Calculated properties

## HfO<sub>2</sub> + 6.25 at.% Er (cation basis), orthorhombic Pbca, antipolar, with 1.56% of O sites empty to balance the dopant charge, polar-phase (111) in-plane lattice, ε<sub>∥</sub> = 0%, this phase in its lowest-energy epitaxial orientation, single quasirandom Hf<sub>30</sub>Er<sub>2</sub>O<sub>63</sub> supercell
r2SCAN+rVV10 results
mean Bader charge of Er: 2.22 e
mean Bader charge of Hf: 2.73 e
mean Bader charge of O: -1.37 e